Formula, Space group, Theory, Bulk elastic modulus [GPa]
LaMgAgAs2, No. 156, r2SCAN+rVV10, 72